Simulation summary

r²SCAN gives CuPtW in P-6m2 (on the lattice of NbPtCu) a product of resistivity and electron mean free path in the ab plane of 16.27 10⁻¹⁶ Ω m² and a ρ_0 × λ (∥ c) of 7.302 10⁻¹⁶ Ω m². GGA-PBEsol predicts that RuCoSrGe2 in I-4m2 has a product of resistivity and electron mean free path in the ab plane of 22.69 10⁻¹⁶ Ω m², a ρ_0 × λ (∥ c) of 12.07 10⁻¹⁶ Ω m², a Poisson's ratio (Hill) of 0.238, a polycrystalline longitudinal elastic wave velocity v_l of 4.808 km/s, a polycrystalline transverse sound velocity of 2.820 km/s and a Debye temperature Θ_D from the average sound velocity of 356.1 K. r²SCAN gives TiWSi2 in P4mm a product of resistivity and electron mean free path in the ab plane of 8.975 10⁻¹⁶ Ω m² and a ρ_0 × λ (∥ c) of 19.94 10⁻¹⁶ Ω m². r²SCAN gives Pt2HfCa in P4/mmm (on the lattice of CaHfNi2) a product of resistivity and electron mean free path in the ab plane of 10.73 10⁻¹⁶ Ω m² and a ρ_0 × λ (∥ c) of 9.834 10⁻¹⁶ Ω m².